Computed values

β-Si3N4 [P63/m], Ge on Si's site next to P on Si's site, net spin 1 μB at charge 0 and 0 μB at charge -1, in a metastable form at charge 0 by DD-r2SCAN (remark: one charge is never the lowest (negative U); it has rearranged away from the named sites) → mass-weighted displacement ΔQ between the charge states (0/-1) 8.55 amu^½ Å, largest displacement of an atom between the charge states (0/-1) 1.40 Å
CH3 on Ru/Si-terminated CsCl-type RuSi(110) precovered with 12.3 F atoms per square nanometre, surface cell area 0.97 nm² by rev-vdW-DF2 (remark: the surface itself rearranges; the layer rearranges into a lower form than its reference; an adsorbed state may be short-lived; the layer has a lower arrangement that the search missed; may include a further rebuilding of the surface) → shortest bond from adsorbate C to surface Ru 2.19 Å, C-H bond length within the adsorbate 1.09 Å
beta-gallium oxide, Ca_Ga–Cl_O complex, charge +1, spin 1/2, on the O site with 3 Ga at a mean 1.91 Å and the Ga site with 6 O at a mean 2.00 Å, about C1 symmetry, nucleus: Ga with 4 O at 1.83 to 1.87 Å, 4.32 Å from the atom with the most spin by DD-PBE0 on HSE06 geometries (remark: the isotropic part lacks core polarization) → isotropic ⁶⁹Ga hyperfine coupling a -4.63 MHz, axial ⁶⁹Ga hyperfine coupling b (A∥ = a + 2b) 1.41 MHz
O vacancy with added F near the amorphous La2O3/amorphous SiO2 interface, 6.1 angstroms inside the La2O3 (amorphous) from interface 1 by r2SCAN meta-GGA (remark: one site in one model; includes a wider rearrangement of the stack; involves a charge at which the stack's own anions bond to each other; the same calculation in HSE06 missed its lab check) → transition level above valence band of amorphous La2O3 (+3/+1) 0.65 eV
regular Ge-Si bond near the SiO2/Ge(001) interface, 0.2 Å into the amorphous SiO2 from interface 2, at a site bonded to 2 Ge + 1 O + 1 Si, Fermi level at the VBM of Ge by HISS (remark: one site in one model; includes a wider rearrangement of the stack; the defect moves or rebonds away from this site; not checked against measurements) → formation energy from the neutral site as built (charge +1) 0.11 eV
nickel monosilicide (NiSi) [Pnma], phosphorus diffusing interstitially, kick-out ground state P_Si, highest-energy saddle point along [010], nearest neighbours of P: 4 Si, 6 Ni by r2SCAN meta-GGA → vibrational energy ħω of P in the fixed host (lowest of three modes) 38 meV, vibrational energy ħω of P in the fixed host (middle of three modes) 44 meV, vibrational energy ħω of P in the fixed host (highest of three modes) 47 meV
amorphous Ta2O5 with 4.7 OH per nm², C atom (bonded to H and 2 C; one of 3 alike) of intact adsorbed pyridine, coverage 0.79 per nm² by r2SCAN ΔSCF on r2SCAN+rVV10 geometries (remark: not checked against measurements; one small patch, and a learned potential made the glass; the surface is metastable, as it has a lower form) → core-level C 1s binding-energy shift (relative to C bonded to H and 2 C in gaseous pyridine, a mean over 3 such atoms) -0.82 eV, initial-state part of the C 1s shift (relative to C bonded to H and 2 C in gaseous pyridine, a mean over 3 such atoms) 0.36 eV, final-state (screening) part of the C 1s shift (relative to C bonded to H and 2 C in gaseous pyridine, a mean over 3 such atoms) -1.18 eV
amorphous InGaZnO4 surface model (OH coverage = 6.9 nm⁻²), band of the Si-O stretch of O bonded to Ga and Si (mixed with the scissor of SiH2 bonded to two O; one mode per cell) at the reacting site after the step O-SiH3* + H2O → O-SiH2(OH)* + H2 (earlier: SiH3(NiPr2) binds at O-H and loses NiPr2 as HNiPr2), cell area 1.2 nm² by rev-vdW-DF2 (remark: such values missed their lab check in r2SCAN+rVV10; one small patch, and a learned potential made the glass; the product may have lower forms) → harmonic wavenumber 955 cm-1
sapphire (alumina), Ca_Al–Hf_Al complex, charge +1, spin 1/2, about C1 symmetry, nucleus: Hf with 6 O at 2.00 to 2.07 Å, part of the defect, 5.35 Å from the atom with the most spin by HSE06 hybrid DFT (remark: the isotropic part lacks core polarization) → principal ¹⁷⁷Hf hyperfine value (smallest in size) -0.11 MHz, principal ¹⁷⁷Hf hyperfine value (middle in size) -0.19 MHz, principal ¹⁷⁷Hf hyperfine value (largest in size) -0.20 MHz
V_O near the a-SiO2/β-Ga2O3(010) interface, 0.8 Å into the β-Ga2O3 from interface 1, at a site bonded to 2 Ga + 1 Si by HSE06 hybrid DFT (remark: one site in one model) → net spin moment (charge state +1) 1 μB, shortest distance across the vacancy, Ga-Ga (charge state +1) 2.96 Å, largest Hirshfeld spin of one atom, on Ga (charge state +1) 0.38 μB
O adsorbed on clean Au(111), coverage 1.1 nm⁻², removal of one surface atom as AuO(g), 0.87 nm² surface cell by RPBE//r2SCAN+rVV10 (remark: not checked against measurements; an upper bound) → removal energy (at the easiest site found, with any ligands taken from the surface) 3.03 eV
the aqueous cleavage of the Si-N bond of Si(NHSiH3)(NH2)2-NH2 (a cluster model of silicon nitride) by H3PO4 with H3O⁺, 3 further explicit waters, etchant at 1 mol/L, its parts already together, associative path by ωB97M-V/C-PCM//B3LYP-D4 (remark: this method missed its lab check; the change with temperature is unreliable; ωB97M-V's Si-N barriers are far below those from measured etch rates) → log10 of the Eyring rate per bond in s⁻¹ (80 °C, 1 mol/L of preassociated etchant) 8.6, log10 of the Eyring rate per bond in s⁻¹ (160 °C, 1 mol/L of preassociated etchant) 9.6
monoclinic hafnium oxide [P21/c], Pd_Hf center, defect charge -3, electron spin 1/2, point symmetry ~C1 by r2SCAN on HSE06 geometries → net spin on all the Hf atoms 0.03 electrons, net spin on all the O atoms 0.23 electrons, net spin on all the Pd atoms 0.74 electrons
a-InGaZnO (In:Ga:Zn = 1:1:2), O atom (bonded to 1 Ga and 3 Zn; 3.55 Å from the defect) at an O vacancy holding one H (charge -1; as H on metal; the missing O was bonded to 1 Ga and 2 Zn; nearest metals Zn at 1.6 Å, Ga at 1.7 Å, Zn at 2.1 Å, Zn at 3.2 Å and Ga at 3.3 Å) by LAK on r2SCAN geometries (remark: such values missed their lab check; a learned potential made the glass; it may ionize in a larger cell; metals trap two of the electrons, and in HSE06 such forms are almost never as stable as charge +1) → quadrupole coupling C_Q of ¹⁷O 1.85 MHz
(101) surface of α-cristobalite SiO2 with 4.9 Q³ silanols/nm², band of the antisymmetric deformation of CH3 bonded to C (8 modes per cell) at the reacting site after the step O-SiMe3* + [AlMe2(OiPr)]2 → O-Al2Me3(OiPr)2* + SiMe4 (earlier: SiMe3(NMe2) binds at O-H and loses NMe2 as HNMe2), cell area 1.6 nm² by GGA-PBEsol (remark: not checked against measurements; the product may have lower forms) → infrared intensity (per cell, field normal to the surface) 14 km/mol
hydroxylated rutile SnO2(110), with 4.7 terminal OH and 4.7 bridging OH per nm², surface O atom (bonded to 2 Sn, and to In of the adsorbate; 0.7 Å below the adsorbate-free surface's top heavy atom) beside the adsorbed product of the step O-H* + InMe3 → O-InMe2* + CH4, coverage 0.78 per nm² by HSE06 ΔSCF on r2SCAN+rVV10 geometries (remark: its lab check passed, but had no case like this; the product may have lower forms) → core-level O 1s binding energy (from the vacuum level of the adsorbate-free surface, calibrated to one measured line) 535.85 eV, core-level O 1s binding-energy shift (relative to the substrate's own line) -0.19 eV